Compound & Case & Theory & Remark & Result \\
\hline
hydroxylated hexagonal La2O3(0001) (10.0 OH/nm²) & surface O atom (bonded to 2 La, and to Hf of the adsorbate; 0.2 Å below the adsorbate-free surface's top heavy atom) beside the adsorbed product of the step O-H* + Hf(NEtMe)4 → O-Hf(NEtMe)3* + HNEtMe, θ = 0.83 nm⁻² & r²SCAN on r²SCAN+rVV10 geometries & one of several forms of this termination; the surface is metastable, as it has a lower form; the product may have lower forms & initial-state Bader charge of O (no core hole) -1.30 e \\
hydrogen-passivated Si(100)-2×1 surface with one H bonded to each dimer Si atom & reaction Si-H* + Si(NMe2)4 → Si-Si(NMe2)3* + HNMe2 (ligand exchange on a hydrogen-ended surface), 1.18 nm² supercell & HSE06-D3(BJ)//r²SCAN+rVV10 with a ωB97M-V cluster correction & not checked against measurements & energy of adsorption of the unreacted species (exothermic taken as negative) -0.67 eV; net energy change from isolated reactants to isolated products 0.08 eV; reaction energy ΔE_r before product desorption, referenced to the separated reactants -0.33 eV; ΔE for desorption of the volatile product 0.40 eV \\
rutile germanium(IV) oxide & Si-Al pair (Si(Ge)–Al(Ge)), charge 0, spin 1/2, about Cs symmetry, nucleus: O with 1 Si at 1.78 Å and 2 Ge at 1.89 to 1.95 Å, 2.54 Å from the atom with the most spin, mean of 2 alike & r²SCAN on HSE06 geometries & - & ¹⁷O C_Q 6.65 MHz; site spin magnetisation (Voronoi-cell integration) 0.038 electrons \\
single Zr atom adsorbed at the B step edge (triangular microfacet) of Al(111) & - & transition-state theory on PBEsol with r²SCAN+rVV10's prefactor & the same calculation in r2SCAN+rVV10 missed its lab check on barriers; the search for paths was incomplete; a lower site may have been missed; the adatom is metastable, as it's lower once it enters or rearranges the surface; a saddle lies slightly off the traced path; the prefactor is assumed, and may be tenfold off; only a scale, as the barrier is under 3 kT & rate constant k(400 °C) per path for hops along the step's lower edge 1.8e+11 s⁻¹ \\
rock salt Zn0.67Mg0.33O with Se on 8.33% of the anion sites & zero stress, one Zn32Mg16O44Se4 special quasirandom structure (SQS) & LDA & not checked against measurements & unit-cell edge length a 4.326 Å \\
hydroxylated monoclinic ZrO2(-111), with 4.5 bridging OH per nm² & surface Zr atom (bonded to 6 O, and to N of the adsorbate; 1.5 Å below the adsorbate-free surface's top heavy atom) beside the adsorbed product of the step O-Zr(NMe2)3* → O-Zr(NMe2)(NMeCH2)* + HNMe2 (earlier: Zr(NMe2)4 binds at O-H and loses NMe2 as HNMe2), coverage 0.75 per nm² & HSE06 ΔSCF on r²SCAN+rVV10 geometries & its lab check passed, but had no case like this; its calibration, in a metal, may not carry over; the product may have lower forms; less sure for a transition metal in a compound & Zr 3d5/2 binding energy (referenced to the vacuum level of the adsorbate-free surface, calibrated to one measured line) 186.07 eV \\
aqueous Si–Si bond cleavage in SiH(OH)2-SiH3 (a cluster model of silicon) by H2O with the assistance of H3PO4 & 3 additional explicit water molecules, 1 M etchant, direct pathway without adduct formation & r²SCAN-D4/SMD//B3LYP-D4 & this method missed its lab check; the change with temperature is unreliable & log10 of the Eyring rate constant per bond (s⁻¹) at 80 °C and 1 M etchant -2.7; log10 of the Eyring rate constant per bond (s⁻¹) at 160 °C and 1 M etchant -1.7 \\
a-SiC:H (42 at.% H, Si40C44H60) & reaction Si-Si + H2S → Si-SH + H-Si of one molecule with one Si-Si bond, at one 2.21 Å bond picked for a low transition state, with the attacked Si bonded to 1 H, 2 C and 1 Si, and the leaving Si to 3 C and 1 Si at angles of 88°, 100° and 115° to the bond & r²SCAN+rVV10 & barely checked against measurements; the glass is a bond-switching model; other bonds change too; probably about 0.2 eV too low, to judge by coupled cluster on molecules; the attacked bond doesn't fully break & energy of the transition state with respect to the separated reactants (free molecule and glass) 1.13 eV; activation energy relative to the molecule's lowest-energy state next to the bond 1.08 eV \\